| Compound | Symmetry | Method | Result |
|---|---|---|---|
| YSnBi | Cmcm, #63 | r2SCAN+rVV10 | 6s-projected electron count per Bi site in the occupied bands 1.8; normalized first moment of the occupied Bi 6s projected density of states about EF -11.08 eV; 6p-projected electron count per Bi site in the occupied bands 3.3; normalized first moment of the occupied Bi 6p projected density of states about EF -2.95 eV |
| Sr2MnGaTe5 | Cmc21, #36 | r2SCAN+rVV10 | 3d-projected electron count per Mn site in the occupied bands 5.4; normalized first moment of the occupied Mn 3d projected density of states about EF -3.30 eV; 4s-projected electron count per Ga site in the occupied bands 1.1; normalized first moment of the occupied Ga 4s projected density of states about EF -7.09 eV; 4p-projected electron count per Ga site in the occupied bands 1.9; 5s-projected electron count per Te site in the occupied bands 1.8 |
| Cd(NH3)2I2 | C2/m, #12 | r2SCAN+rVV10 | 5p-projected electron count per I site in the occupied bands 5.7; band center ε_5p − E_VBM of occupied I states -0.96 eV |
| SrLaAuS3 | P21/m, #11 | r2SCAN+rVV10 | 5d-projected electron count per La site in the occupied bands 1.8; 4f-projected electron count per La site in the occupied bands 0.2; band center ε_4f − E_VBM of occupied La states -2.03 eV; 5d-projected electron count per Au site in the occupied bands 9.6; band center ε_5d − E_VBM of occupied Au states -3.91 eV; 3p-projected electron count per S site in the occupied bands 4.9 |
| Yb2Zr4O11 | Cm | r²SCAN | 2p-projected electron count per O site in the occupied bands 4.9; band center ε_2p − E_VBM of occupied O states -2.49 eV |
| Sr2MgPt4Al3 | P-4m2 | r²SCAN | 5d-projected electron count per Pt site in the occupied bands 9.2; normalized first moment of the occupied Pt 5d projected density of states about EF -3.61 eV; 3p-projected electron count per Al site in the occupied bands 2.3; normalized first moment of the occupied Al 3p projected density of states about EF -3.28 eV |
| Ca2RhPt2 | Immm, #71 | r²SCAN | 4d-projected electron count per Rh site in the occupied bands 8.6; normalized first moment of the occupied Rh 4d projected density of states about EF -1.74 eV; 5d-projected electron count per Pt site in the occupied bands 9.2; normalized first moment of the occupied Pt 5d projected density of states about EF -3.13 eV |
| HfGeSe6 | C2/m | r2SCAN+rVV10 | 5d-projected electron count per Hf site in the occupied bands 2.9; 4s-projected electron count per Ge site in the occupied bands 1.6; band center ε_4s − E_VBM of occupied Ge states -8.12 eV; 4p-projected electron count per Ge site in the occupied bands 2.1; 4p-projected electron count per Se site in the occupied bands 4.2; band center ε_4p − E_VBM of occupied Se states -3.12 eV |
| AgIn2SbO6 | R3, #146 | r²SCAN | 5s-projected electron count per Sb site in the occupied bands 0.7; band center ε_5s − E_VBM of occupied Sb states -8.63 eV; 5p-projected electron count per Sb site in the occupied bands 1.1; band center ε_5p − E_VBM of occupied Sb states -5.20 eV; 2p-projected electron count per O site in the occupied bands 5.0; band center ε_2p − E_VBM of occupied O states -3.30 eV |
| Pd5Al2Si | Pbam, #55 | r²SCAN | 4d-projected electron count per Pd site in the occupied bands 9.3; normalized first moment of the occupied Pd 4d projected density of states about EF -3.86 eV; 3p-projected electron count per Al site in the occupied bands 2.1; normalized first moment of the occupied Al 3p projected density of states about EF -4.19 eV; 3p-projected electron count per Si site in the occupied bands 2.7; normalized first moment of the occupied Si 3p projected density of states about EF -4.78 eV |
| Cu3Mn4O12 | Immm | r2SCAN+U | 3d-projected electron count per Cu site in the occupied bands 9.1; normalized first moment of the occupied Cu 3d projected density of states about EF -4.35 eV; 3d-projected electron count per Mn site in the occupied bands 4.8; normalized first moment of the occupied Mn 3d projected density of states about EF -4.71 eV; 2p-projected electron count per O site in the occupied bands 4.9; normalized first moment of the occupied O 2p projected density of states about EF -3.74 eV |
| BaCoGa2 | Cmcm, #63 | r²SCAN | 5p-projected electron count per Ba site in the occupied bands 5.9; normalized first moment of the occupied Ba 5p projected density of states about EF -13.86 eV; 3d-projected electron count per Co site in the occupied bands 7.8; normalized first moment of the occupied Co 3d projected density of states about EF -2.15 eV; 4s-projected electron count per Ga site in the occupied bands 1.3; normalized first moment of the occupied Ga 4s projected density of states about EF -6.27 eV |
| SbAsTe3 | Pnma, #62 | r2SCAN+rVV10 | 5s-projected electron count per Sb site in the occupied bands 1.9; band center ε_5s − E_VBM of occupied Sb states -9.02 eV; 5p-projected electron count per Sb site in the occupied bands 2.8; band center ε_5p − E_VBM of occupied Sb states -3.59 eV; 4s-projected electron count per As site in the occupied bands 1.9; band center ε_4s − E_VBM of occupied As states -10.50 eV |
| Pd3BiP | Pnma, #62 | r²SCAN | 3p-projected electron count per P site in the occupied bands 3.5; normalized first moment of the occupied P 3p projected density of states about EF -4.94 eV |
| ZrCo | Pnma, #62 | r²SCAN | 4d-projected electron count per Zr site in the occupied bands 3.2; normalized first moment of the occupied Zr 4d projected density of states about EF -2.20 eV; 3d-projected electron count per Co site in the occupied bands 7.9; normalized first moment of the occupied Co 3d projected density of states about EF -1.88 eV |
| La2PdPt | Amm2, #38 | r²SCAN | 5d-projected electron count per La site in the occupied bands 2.1; normalized first moment of the occupied La 5d projected density of states about EF -2.44 eV; 4f-projected electron count per La site in the occupied bands 0.2; normalized first moment of the occupied La 4f projected density of states about EF -2.44 eV; 4d-projected electron count per Pd site in the occupied bands 9.2; normalized first moment of the occupied Pd 4d projected density of states about EF -3.39 eV |